DFT results

intermetallic BaSr in #11 was studied in DFT (r2SCAN), where its modulus of rigidity (G) equals 6.5 GPa, its modulus of elasticity equals 16.1 GPa, its Poisson's ratio σ equals 0.23, its crystallographic density Dx equals 3.06 g/cm^3, its bulk modulus −V(∂P/∂V) equals 9.9 GPa and its universal anisotropic index equals 2.2.
Within DFT (r2SCAN), hafnium niobium carbide (Hf₃NbC₄) in #166 is found to have a bare intraband plasma frequency ħω_p of 4.33 eV, a minimum Drude plasma frequency over polarization directions of 4.06 eV, a ħω of the lowest plasmon of 21.88 eV, an αs (opaque sample) of 53 %, a daylight transmittance of a 10 nm film of 34 % and a spectral width of the hyperbolic regime of 0.00 eV.
Within DFT (r2SCAN), intermetallic MnPt₂Cu in #139 is found to have a spectral reflectance R(λ) at 450 nm of 56 %, a spectral reflectance R(λ) at 550 nm of 55 %, a spectral reflectance R(λ) at 633 nm of 56 % and a spectral reflectance R(λ) at 650 nm of 56 %.
lanthanum cobalt carbide (LaCoC₂) in #76 was studied in DFT (r2SCAN), where its ωp equals 0.29 eV, its Fermi-surface rms average of vF equals 1.07 ×10⁵ m/s, its figure of merit ρ0λ equals 679 ×10⁻¹⁶ Ω m², its minimum plasma frequency equals 0.21 eV, its largest principal plasma frequency equals 0.32 eV and its ρλ along the most favorable axis equals 570 ×10⁻¹⁶ Ω m².
Within DFT (r2SCAN), intermetallic ScNiCu in #63 is found to have a real dielectric function ε1(633 nm) of -3.4 and an ε2 at 633 nm of 19.
Within DFT (r2SCAN), Ce2PaS6 in Immm is found to have a formation enthalpy of -2.08 eV atom⁻¹.
Within r2SCAN+rVV10, C9H10BrNO4S in P-1 is found to have an effective mass mn* for electrons 22° away from [11̄0] of 2.9 m₀, an effective mass mn* for electrons 16° away from [110] of 10 m₀ and an electron effective mass at 5° from c* of 39 m₀.
Within DFT (r2SCAN), rubidium samarium thulium oxide (Rb₂SmTmO₄) in #10 is found to have a hole band mass in a direction inclined at 14° to [100] of 1.7 m₀, an effective mass of holes in the b direction of 2.4 m₀ and a mh* (14° from c*) of 3.9 m₀.
C13H13FN2OS in P-1 was studied in r2SCAN+rVV10 shifted to the HSE06 gap, where its photon energy at which the direct absorption coefficient reaches 1 μm⁻¹ equals 3.58 eV, its calculated E_onset − Eg equals 0.05 eV, its photon energy at which the direct absorption coefficient reaches 10 μm⁻¹ equals 3.59 eV, its α at 589 nm (direct transitions only) equals 0.00 per μm and its ideal PCE at 0.5 μm absorber thickness (direct transitions only) equals 0.9 %.
CaAg2NiF6 in Pmmn was studied in r2SCAN+U, where its E_hull equals 95 meV/atom and its crystallographic density Dx equals 4.88 g/cm^3.
Within DFT (r2SCAN), BaIn2Al2 in I4/mmm is found to have an average Bader volume of Ba of 28.2 Å3, an average Bader volume of In of 30.5 Å3 and an average Bader volume of Al of 22.1 Å3.
Within DFT (r2SCAN), cesium gold fluoride (CsAuF₃) in #12 is found to have a formation enthalpy of -1.91 eV atom⁻¹.
indium aluminum tungsten oxide (InAlWO₆) in #163 was studied in DFT (r2SCAN), where its band-gap shift per unit pressure equals 14.9 meV/GPa, its calculated dE_g/d ln V equals -2.70 eV, its calculated volume deformation potential of the minimum direct band gap equals -3.25 eV and its bulk modulus −V(∂P/∂V) equals 182 GPa.
Within DFT (r2SCAN), intermetallic YMgAg in #62 is found to have an ε″ (interband, 0.5 eV) of 76, an ε″ (interband, 0.75 eV) of 62, an ε″ (interband, 1 eV) of 54, an ε″ (interband, 1.25 eV) of 41, an ε″ (interband, 1.5 eV) of 22 and an ε″ (interband, 2 eV) of 11.
Within DFT (r2SCAN), barium cadmium rhenium oxide (Ba₃CdRe₂O₉) in #164 is found to have an average net Bader charge per Ba atom of 1.60 e, an average net Bader charge per Cd atom of 1.37 e, an average net Bader charge per Re atom of 2.51 e and an average net Bader charge per O atom of -1.24 e.
YMnInSe3 in Cmcm was studied in r2SCAN+rVV10, where its Se 4p PDOS per atom integrated over occupied states equals 4.7 and its centre of gravity of the occupied Se 4p states with respect to the top of the valence band equals -2.60 eV.